Simulation summary

We ran DFT (PBEsol) on L12 AgCu3 in Pm-3m and found that its formation energy is 0.08 eV per atom.